{"compound": "Pt4NiAg", "space_group": "P4/mmm", "system": "(101) surface, 10.7 Å film", "method": "HSE06", "calculated band gap [eV]": 0.0}
{"compound": "(010) Co2Ge3RhSc3 surface", "space_group": "Amm2, #38", "system": "11.0 Å slab", "method": "r2SCAN", "work function [eV]": 3.7}
{"compound": "AsBeHSr", "space_group": "P3m1, #156", "method": "MS-B86bl", "hole mass (harmonic mean over directions) [m_e]": 1.967}
{"compound": "(010) orthorhombic-I hafnium oxide surface", "system": "15.0 Å slab", "experiment": "bulk HfO2 (monoclinic, P21/c): band gap 5.7 eV", "method": "HSE06", "calculated band gap [eV]": 5.4}
{"compound": "(110) L21 GaMnRu2 surface", "system": "4.2 Å slab", "method": "PBEsol", "remark": "not the ground state", "work function [eV]": 4.7}
{"compound": "HfPtSe2Te2", "space_group": "P-3m1", "method": "OFR2", "density of states within about 0.4 eV of the Fermi level [states/eV per atom]": 0.190}
{"compound": "VCo3", "system": "(0001) film, about 14 Å thick, with Ru for the outermost Co", "method": "r2SCAN", "work function [eV]": 5.3}
{"compound": "Mg2Pd10AlGa3", "space_group": "Amm2", "method": "r2SCAN", "density [g/cm³]": 9.439, "mean distance to the nearest neighbour [Å]": 2.631, "lattice constant a [Å]": 5.801, "lattice constant b [Å]": 5.804, "lattice constant c [Å]": 14.10, "mean distance from Al to its 12 nearest neighbours [Å]": 2.688}
{"compound": "V3Rh2Pt", "space_group": "P4/mmm", "system": "(110) surface, 7.6 Å film", "method": "optB88-vdW", "remark": "doubtful: it includes the strain energy of another functional's geometry", "surface energy [J/m²]": 2.8}
{"compound": "(100) Co2NiRu2Si10 surface", "space_group": "C2/m, #12", "system": "9.1 Å slab", "method": "PBEsol", "work function [eV]": 4.5}
{"compound": "(001) CoCr surface", "space_group": "Pmma, #51", "system": "12.9 Å slab", "method": "r2SCAN", "work function [eV]": 4.3}
{"compound": "Ge3Ni6Pt2Si5", "space_group": "Pm, #6", "method": "r2SCAN", "density of states within about 0.4 eV of the Fermi level [states/eV per atom]": 0.303}
{"compound": "MgRh6W", "space_group": "P4/mmm, #123", "system": "neutral interstitial C, pure-element reservoirs, 32-atom supercell", "method": "OFR2", "remark": "doubtful: it includes the strain energy of another functional's geometry", "defect formation energy [eV]": -0.4}
{"compound": "CrHf4N3", "space_group": "P6_3/mmc, #194", "system": "Ti replacing Hf (3-fold site), with 12.5% titanium", "method": "HSE06", "net spin moment of the cell [μB]": 6.127, "largest spin moment on one atom [μB]": 3.546}
{"compound": "GdO6Sc2Y", "space_group": "Pmn2_1, #31", "method": "SCAN+rVV10", "remark": "doubtful: it includes the strain energy of another functional's geometry", "energy of mixing from GdScO3 and YScO3 in the Pnma structure [meV/atom]": 0.325}
{"compound": "Ba2Se4Ti", "space_group": "P2_1/m, #11", "system": "neutral Ba vacancy (11-fold site), supercell of 28 atoms", "method": "r2SCAN", "mean outward shift of the defect site's first shell of neighbours [Å]": 0.042, "largest shift of a host atom [Å]": 0.258}
{"compound": "SrCa2YPt", "space_group": "P4/mmm", "method": "PBEsol", "density of states within about 0.4 eV of the Fermi level [states/eV per atom]": 0.783}
{"compound": "Zr2MoAu", "space_group": "P4/mmm", "system": "(110) surface, 9.6 Å film", "method": "HSE06", "density of states within about 0.2 eV of the Fermi level [states/eV per atom]": 0.585}
{"compound": "zirconium germanate (ZrGeO4)", "space_group": "C2/c, #15", "system": "Bi replacing Ge, site fraction 1/4", "method": "LDA", "remark": "doubtful", "net spin moment of the cell [μB]": 0.342, "largest spin moment on one atom [μB]": 0.066}
{"compound": "cubic As3Yb4", "system": "neutral As vacancy, 28-atom supercell, As-rich conditions", "method": "PET-OMat-S (machine-learned potential)", "defect formation energy [eV]": 3.3}
{"compound": "Au2Co3Ru4", "space_group": "Fmm2, #42", "method": "MACE-MPA-0 (machine-learned potential)", "remark": "not the ground state", "bulk modulus [GPa]": 197}
{"compound": "(10-10) AgCa2 surface", "space_group": "P-62m, #189", "system": "7.1 Å slab", "method": "r2SCAN+SOC", "remark": "doubtful", "density of states within about 0.2 eV of the Fermi level [states/eV per atom]": 0.857}
{"compound": "In5PAs3Sb", "space_group": "C2", "system": "Ge substituting for As (site 2 of 3), 1 in 9", "method": "LDA", "remark": "doubtful: it includes the strain energy of another functional's geometry", "substitution energy [eV]": 1.2}
{"compound": "(11-20) PtU surface", "space_group": "R-3m, #166", "system": "7.1 Å slab", "method": "PBEsol+SOC", "work function [eV]": 3.7}
{"compound": "Au3Ni2Ti3", "space_group": "P-62m, #189", "system": "Ta replacing Ti, site fraction 1/9", "method": "TASK", "remark": "doubtful: the average over energy may be far from the value at the Fermi level itself, and can even change the other way", "density of states within about 0.4 eV of the Fermi level [states/eV per atom]": 0.714}
{"compound": "(101) Cu4Ni surface", "space_group": "I4/mmm, #139", "system": "5.0 Å slab", "method": "HISS", "density of states within about 0.2 eV of the Fermi level [states/eV per atom]": 0.306}
{"compound": "Ba6S5Te", "space_group": "C2/m", "method": "PBEsol", "calculated widest gap near the Fermi level [eV]": 1.788, "calculated gap between filled and empty levels [eV]": 1.788}
{"compound": "Ca6HfSe2S6", "space_group": "Fm-3m", "method": "PBEsol", "volume [Å³ per atom]": 24}
{"compound": "AlZn7", "space_group": "P-6m2, #187", "system": "In replacing Zn (site 3 of 3), site fraction 1/21", "method": "r2SCAN", "density of states within about 0.4 eV of the Fermi level [states/eV per atom]": 0.244}
{"compound": "(11-20) GaLa4Zn3 surface", "space_group": "R-3m, #166", "system": "10.4 Å slab", "method": "r2SCAN", "work function [eV]": 2.8}
{"compound": "Ti2WGe2", "space_group": "P4/mbm", "system": "neutral N interstitial, 30-atom cell, from the pure elements", "method": "LDA", "remark": "doubtful: it includes the strain energy of another functional's geometry", "defect formation energy [eV]": -1.7}
{"compound": "MnFe4Co3", "space_group": "R-3m", "method": "AM05", "density of states within about 0.4 eV of the Fermi level [states/eV per atom]": 0.756, "spin polarisation near the Fermi level [%]": 13.83, "largest spin moment on one atom [μB]": 2.669}